* bare Mo(110) vs. amorphous Si<sub>3</sub>N<sub>4</sub> (4.3 nm⁻² NH<sub>2</sub>, 4.3 nm⁻² NH), initial uptake of MoCl5 after the inhibitor trichloro(propyl)silane (100 Pa; a full layer wherever it stays), p<sub>precursor</sub> = 10 Pa: transition-state theory on rev-vdW-DF2//r2SCAN+rVV10 (no better than guessing on published processes) (remark: this method missed its lab check on sticking probabilities; first steps on ideal surfaces, not a film's selectivity; one patch of a glass that a learned potential made; the limits are for a further step that takes 1 s or no time; the slab has a lower form; this approach missed its lab check on selectivity; uptake on Mo(110) is rough; uptake on Si3N4 is rough) lower limit of log10 of the uptake rate on Mo(110) over that on Si3N4 (250 °C) 17.6, upper limit of log10 of the uptake rate on Mo(110) over that on Si3N4 (250 °C) 18.7